DFT results

When the B step edge (close-packed, triangular microfacet) on the (111) face of cubic Co (Fm-3m, cubic) (unreconstructed, one layer high, from the vicinal (331) surface with terraces 5.0 Å wide) is calculated with LDA on rescaled PBEsol geometries (remark: such dipoles came out smaller than the few measured ones), the step dipole per period along the edge (positive values lower the work function) is 0.183 D.
We ran transition-state theory on HSE06-D3(BJ)//r2SCAN+rVV10 on the reaction GeH3* → GeH* + H2(g) (elimination from an adsorbed fragment; the group's H leaves with one of its own H atoms) at two bonded surface atoms (Ge-GeH3 and Ge-H) on H-terminated Si(110) except at the reaction site (1.25 nm² cell) (remark: not checked against measurements; a higher saddle may lie on the way; the surface rearranged as it relaxed) and found that its log₁₀ of the first-order rate constant for barrier crossing at 400 °C, in s⁻¹ is 0.5, its log₁₀ of the first-order rate constant for barrier crossing at 600 °C, in s⁻¹ is 3.5, its log₁₀ of the first-order rate constant for barrier crossing at 800 °C, in s⁻¹ is 5.3 and its log₁₀ of the first-order rate constant for barrier crossing at 1000 °C, in s⁻¹ is 6.6.
We ran rev-vdW-DF2 on Rh(acac)(cod) adsorbed on Rh(111) precovered with 11.4 Al per nm² (1.57 nm² cell, acac: acetylacetonate, cod: 1,5-cyclooctadiene) (remark: this method missed its lab check on clean surfaces; a bond is so stretched that an adsorbate may be little more than its pieces; the layer has a lower arrangement that the search missed; the search may have missed a lower arrangement of the layer) and found that its adsorption energy E_ads (negative = bound) is -4.15 eV.
We ran r2SCAN on HSE06 geometries on the complex formed by a germanium dopant on an aluminum site and a zirconium dopant on an aluminum site in Al1 N1 (charge -1, spin 1/2, about Cs symmetry, nucleus: Zr with 4 N at 2.01 to 2.28 Å and 1 Ge at 2.60 Å, part of the defect and with the most spin) (remark: hardly checked against measurements for such a metal; the orbital term is left out, and may be large; the isotropic part lacks core polarization; in a test radical the isotropic part was over 25% off the all-electron value) and found that its ⁹¹Zr dipolar hyperfine term T (A∥ = a_iso + 2T) is 12.2 MHz.